1. Co substituting for Ni at the (111) twin boundary in MnP-type NiSi, one solute atom per 1.14 nm²: RPBE (remark: not checked against measurements) E_seg at the most stable segregation site, relative to a substitutional site in bulk NiSi (negative if bound) 0.04 eV